DFT results

crystal	symmetry	theory	energy offset between the first and second valence bands [eV]
Na4GeS4	P-421c	r2SCAN	0.00
Bi2Te7Cl8	P-1	r²SCAN+rVV10	0.14
CeSrCs2Se4	P2/m	r²SCAN+rVV10	0.12
N2H6B2F8	P-1	r²SCAN+rVV10	0.01